Calculated properties

## FeCl2 (iron chloride) (space group P42/mnm), (100)-oriented surface, 5.9 Å thick film
PBE results
remark: not the ground state
surface energy σ: 0.0 J/m^2

## Na2Mg2SbAs(110) surface (space group Pmma), 4.5 Å thick film
PBEsol results
conduction band minimum below the vacuum level: 2.7 eV

## TiCrC2 (titanium chromium carbide) (space group R-3m), (11-20)-oriented surface, 7.3 Å thick film
PBE results
remark: doubtful
theoretical band gap E_g: 0.0 eV

## ordered Hf0.5Ti0.5Si2(110) surface (space group F222), 4.2 Å thick film
PBE results
DOS near E_F (about ±0.2 eV): 0.434 states/eV per atom

## zinc-blende Si0.5Ge0.5(110) surface, slab thickness 3.9 Å, H-passivated
r2SCAN results
distance between the slab's top and bottom atomic planes, not counting H: 1.924 Å
shortest distance between non-H atoms: 2.384 Å

## CrFeTe2 (space group P-3m1), (10-10) surface, 13.9 Å film
PBEsol results
net magnetic moment μ: 1.0 Bohr magnetons per atom

## SnSi7Ge8 (space group P1), neutral Si vacancy (site 1 of 7), 32-atom cell, from the pure elements
PET-OMat-S (machine-learned potential) results
formation enthalpy: 2.2 eV

## Nb2W2S3Se5 (space group P3m1)
PBE+D3(BJ) results
lattice parameter along the a axis: 3.298 Å
c-axis length: 24.92 Å